Calculated properties

Compound & Theory & Result \\
\hline
W on Mo's site in free-standing monolayer MoS2 (2H) under 4% biaxial tension & dielectric-dependent range-separated hybrid r²SCAN & most stable charge state for E$_F$ at midgap 0.00 e; unique stable charge state 0.00 e \\
in-plane Cl_Se + V_Se pair in a suspended 2H-MoSe$_2$ monolayer & rev-vdW-DF2 & most stable charge state for E$_F$ at midgap 0.00 e \\